Simulation summary

Crystal; Space group; Case; measured; Method; Calculated smallest direct gap [eV]
9R-zinc sulfide; R3m; -; ZnS (zincblende, F-43m): band gap = 3.66 eV (300 K); TASK; 3.926
rhombohedral Ag₂SnCl₆; R3̄; -3% (0001) biaxial strain, out-of-plane dimension fixed; -; PBEsol+D3; 1.675